Computed values

When the (111) L12 MnNi3 surface (Pm-3m) (8.2 Å thick film) is calculated with revPBE, the workfunction is 4.62 eV.
When the (110) surface of monoclinic Nb6C5 (C2/m) (13.5 Å film) is calculated with BLYP, the workfunction is 2.61 eV.
We ran DFT-PBEsol on the (0001) surface of Cu2ZrP2 (P-3m1) (18.2 Å film) and found that its workfunction is 4.63 eV.
We ran DFT-PBE on a (111) film of CoSi2 (with a thickness of about 9 Å) and found that its workfunction is 5.17 eV.
When the (0001) surface of C40 NbSi2 (P6422) (8.8 Å film) is calculated with DFT-r2SCAN, the workfunction is 3.99 eV. Measurements on NbSi2 (P6222) find a work function of 4.18 eV (298 K).
We ran rev-vdW-DF2 on a sheet of CdGeSe2 (R3m) (N = 2 layers) (remark: doubtful) and found that its workfunction is 5.99 eV.
We ran DFT-PBE on sulfur-site chlorine in a sheet of SSeTa4 (1/4 substitution) (remark: doubtful) and found that its workfunction is 3.69 eV.
When the (11-20) STi surface (P-6m2) (11.4 Å thick film) is calculated with optB88-vdW, the workfunction is 3.99 eV.
When the (100) B19 IrMo surface (13.4 Å thick film) is calculated with WC, the workfunction is 4.87 eV.
When the (110) AgCdSb surface (F-43m) (6.9 Å thick film) is calculated with DFT-PBEsol, the workfunction is 4.57 eV.
We ran DFT-PBE on the (100) surface of Zr4TiC5 (C2/m) (4.7 Å film) and found that its workfunction is 3.71 eV.
When a sheet of MoSe4Ta is calculated with DFT-PBEsol, the workfunction is 5.46 eV.